Simulation summary

formula	space group	method	remark	result	experiment
intermetallic PdAg5Au6	C2/m	r²SCAN	-	interband contribution to ε2 at 0.5 eV 32; interband contribution to ε2 at 0.75 eV 27; interband contribution to ε2 at 1 eV 10; interband contribution to ε2 at 1.25 eV 4.8; interband contribution to ε2 at 1.5 eV 4.2; interband contribution to ε2 at 2 eV 5.4	-
dicalcium manganate	I41/acd	r²SCAN+U	-	energy separation to the next valence band of the same spin 0.00 eV	-
Tl2PmSmSe4 (thallium promethium samarium selenide)	P2/m	r²SCAN+rVV10 shifted to the HSE06 gap	4f levels left out	computed onset–gap separation (E_onset − E_gap) 1.05 eV; lowest photon energy with direct absorption coefficient α_dir ≥ 10 μm⁻¹ 3.45 eV; α_dir(589 nm) 0.00 per μm; maximum theoretical PV efficiency for a 0.5-micrometer-thick absorber (direct absorption only) 5.0 %	-
FrRuCl6 (francium ruthenium chloride)	R-3m	r²SCAN+rVV10 shifted to the HSE06 gap	-	computed onset–gap separation (E_onset − E_gap) 0.30 eV; lowest photon energy with direct absorption coefficient α_dir ≥ 10 μm⁻¹ 2.05 eV; α_dir(589 nm) 14 per μm; maximum theoretical PV efficiency for a 0.5-micrometer-thick absorber (direct absorption only) 22.7 %	-
Ca2Pt4CuP3 (calcium platinum copper phosphide)	P-4m2	r²SCAN	-	worst-axis resistivity scaling figure of merit ρ0 × λ 28.1 ×10⁻¹⁶ Ω m²	-
intermetallic La3Mg2Pd4	C2/m	r²SCAN	-	lightness (L*) 75; color coordinate a* 2; CIE 1976 b* coordinate 5; metric chroma C*ab 6	-
Ti3WCu2	P4/mmm	r²SCAN	-	log-log slope of magnetic moment versus volume 0.69; K 146 GPa	-
olivine-type Mg2SnS4	-	r²SCAN	-	shear modulus μ 28.6 GPa; E-modulus 73.2 GPa; transverse contraction ratio 0.28; D_calc 3.21 g/cm^3; K 54.4 GPa; universal anisotropy 0.35	density = 3.237 g/cm³ (orthorhombic, single crystal, calculated from X-ray cell)